Calculated properties

With PBEsol, we obtain for BePd₃ (space group Cmcm) (remark: not checked against measurements) an electron-phonon coupling constant λ of 0.150, a transport electron-phonon coupling constant λ_tr (along a) of 0.137, a transport electron-phonon coupling constant λ_tr (along b) of 0.151, a transport electron-phonon coupling constant λ_tr (along c) of 0.160 and a logarithmic average phonon energy ω_log of 14.3 meV.